Computed values

r2SCAN meta-GGA gives Heusler Co2MnSb [Fm-3m] an elastic shear modulus of 89 GPa and a Young's modulus of elasticity of 230 GPa.

r2SCAN+rVV10 gives Pd3Pb3Bi4 [Cmcm] an elastic shear modulus of 13 GPa and a Young's modulus of elasticity of 36 GPa.

r2SCAN meta-GGA predicts that CaC2-II [C2/c] has an elastic shear modulus of 18 GPa and a Young's modulus of elasticity of 48 GPa.

r2SCAN meta-GGA predicts that barium lead aluminum oxide (BaPbAl₄O₈) [Pmn2₁] has an elastic shear modulus of 44 GPa and a Young's modulus of elasticity of 111 GPa.

r2SCAN meta-GGA predicts that Nb9C6Sb2 [Cm] has an elastic shear modulus of 99.4 GPa and a Young's modulus of elasticity of 253 GPa.

r2SCAN meta-GGA gives the Pd-Ag compound PdAg₃ [Pm3̄m] an elastic shear modulus of 33 GPa and a Young's modulus of elasticity of 92 GPa.

r2SCAN+U+rVV10 predicts that RbFe(CO₃)(SeO₃) [R3] has an elastic shear modulus of 23 GPa and a Young's modulus of elasticity of 60 GPa.

r2SCAN meta-GGA predicts that LiAlSnSiN₄ [I4̄] has an elastic shear modulus of 102 GPa and a Young's modulus of elasticity of 254 GPa.

r2SCAN meta-GGA gives lanthanum iron silicide (LaFeSi) [P4/nmm] an elastic shear modulus of 31 GPa and a Young's modulus of elasticity of 80 GPa.

r2SCAN meta-GGA predicts that sodium yttrium silicide (NaY₃Si₄) [Pmmn] has an elastic shear modulus of 51 GPa and a Young's modulus of elasticity of 122 GPa.

r2SCAN meta-GGA predicts that the Pt-Cu compound Pt₇Cu₂ [P3̄1m] has an elastic shear modulus of 80 GPa and a Young's modulus of elasticity of 217 GPa.

r2SCAN+rVV10 gives MgHgSi₂P₄ [I4̄] an elastic shear modulus of 41 GPa and a Young's modulus of elasticity of 105 GPa.